{"compound": "arsenic vacancy (V_As) in the vicinity of the Al2O3/In0.5Ga0.5As(110) interface", "system": "9.1 Å into the In0.5Ga0.5As from interface 2, the lower (110) face of In0.5Ga0.5As against Al2O3, at a site bonded to 2 Ga + 2 In", "method": "TASK", "remark": "one site in one model; one charge is only metastable; the defect moves or rebonds away from this site; the same calculation in HSE06 missed its lab check", "thermodynamic charge transition level ε(-1/-3) referenced to the In0.5Ga0.5As valence band maximum [eV]": 1.08, "thermodynamic charge transition level ε(-2/-3) referenced to the In0.5Ga0.5As valence band maximum [eV]": 1.00}